compound & symmetry & system & experiment & functional & computed band gap [eV] \\
\hline
SnV$_3$Se$_8$ & P$\bar{3}$m1 & - & - & PBEsol+DMFT & 0.00 \\
Ir$_5$Ru$_4$V$_4$(100) surface & I4/m & 9.7 Å thick film & - & r2SCAN+SOC & 0.00 \\
VP$_4$ (vanadium tetraphosphide) & - & thin (001)-oriented layer, thickness ~8 Å, As replacing the outermost P atoms & - & r2SCAN & 0.00 \\
MoWNb & - & thin (110)-oriented layer, thickness ≈ 8 Å, indexed as {10-10} in the underlying hexagonal cell, Co substituted for the outermost W & - & r2SCAN & 0.00 \\
alpha-neptunium & - & - & band gap 0 eV (a metal, no gap) & HSE06 & 0.00 \\
Pd$_8$Rh(100) surface & I4/mmm & 8.2 Å thick film & - & HSE06 & 0.00 \\
Al$_3$Rh(11$\bar{2}$0) surface & P6$_3$/mmc & 8.5 Å thick film & - & HISS & 0.00 \\
BiCuBaSe$_3$(010) surface & P2$_1$/m & 4.2 Å thick film & - & HSEsol & 2.13 \\
MnFe2Co3 & Cmmm & - & - & SOGGA & 0.00 \\
Ba$_3$Ge$_4$(010) surface & Immm & 7.5 Å thick film & - & r2SCAN & 0.00 \\
Sn$_2$In$_2$Mg$_5$(001) surface & C2/m & 18.5 Å thick film & - & HSE06 & 0.00 \\
W$_2$VGeSi$_5$(010) surface & Fmm2 & 13.6 Å thick film & - & r2SCAN & 0.00 \\
Pt2Ni & I4/mmm & (100) surface, 5.4 Å film & - & HSE06 & 0.00 \\
AlGaSTeSe & P1 & - & - & HSE06 & 2.95 \\
InZnLaCa(110) surface & F$\bar{4}$3m & 10.7 Å thick film & - & r2SCAN & 0.00 \\
Ga$_4$AlZn$_3$ & R$\bar{3}$m & - & - & HISS & 0.00 \\
Ti$_2$HfSiC$_4$ & P3m1 & - & - & HSE06 & 1.35 \\
HfTi5Te18 & P1 & - & - & rVV10 & 0.00 \\
InYSe$_2$ & R3m & - & - & LDA & 0.23 \\
GdCu2In & - & (110) film, about 9 Å thick, with Ti for the outermost Gd & - & HSE06 & 0.00 \\
Ba$_3$NF$_3$(010) surface & P2$_1$/m & 4.0 Å thick film & - & HISS & 1.90 \\
ordered Hf$_{0.8}$Zr$_{0.2}$S$_2$ & C2/m & two-dimensional (2D) nanosheet, 1 monolayer & - & HSE06+D3 & 2.05 \\
ordered PtI$_{0.75}$Br$_{2.25}$ & P1 & - & - & PBEsol & 0.63 \\
SrAsH & P21/m & (110) surface, 9.5 Å film & - & HISS & 1.90 \\